First-principles data

Q: What does PBE+D3(BJ) give for a neutral O vacancy (next to 3 Al) in Al4SnO8 (C2/m) (26-atom cell)?
A: The calculated largest spacing between adjacent energy levels near the Fermi level is 2.598 eV and the calculated gap between the highest occupied and lowest unoccupied levels is 2.598 eV.